## ZnSrBaP₂ (110) surface (No. 36), t_film = 8.2 Å
HSE06 hybrid DFT results
electron affinity χ: 1.47 eV